Simulation summary

1. Ru(OH)* → Ru* + OH* on the Ru(10$\bar{1}$5) surface: rev-vdW-DF2 ruthenium-oxygen distance in the activated complex (bond being broken) 2.70 Å, imaginary frequency of the transition state (magnitude, rigid slab) 173 cm-1, net Bader charge on the adsorbate in the activated complex -0.44 e, ZPE correction to E$_{a}$,fwd -0.01 eV